MnBrCl (P21/c); r²SCAN+rVV10; exfoliation energy: 12.1 meV/Å²